Q: What does r2SCAN meta-GGA give for tetragonal NiZn?
A: The mean density of states in a window of roughly ±0.2 eV centred on E_F is 0.283 states/eV per atom and the average Fermi velocity is 7.431 10⁵ m/s.

Q: What does DFT (PBE) give for Al8GeP7 [P-4m2] (well-separated dopants)?
A: The d_min(Ge–Ge) is 5.647 angstrom.

Q: What does DFT (PBEsol) give for c-Si(110) surface (slab thickness 9.6 Å, H-passivated)?
A: The calculated E_g^dir is 0.934 eV.
In the lab, bulk Si (Fd-3m) shows a smallest direct gap of 3.5 eV (298 K, at zone centre).

Task: estimate the HSE06 hybrid DFT result for ZnNi2O4 spinel.
Answer: calculated bandgap 0.00 eV